Computed values

Q: What does DFT (LDA) give for SeTeW [P-3m1, trigonal] (P-3m1 order with 0% unlike pairs) (remark: doubtful: it includes the strain energy of another functional's geometry)?
A: The energy relative to the P-6m2 ordering with 0% unlike pairs is 0.262 meV/atom.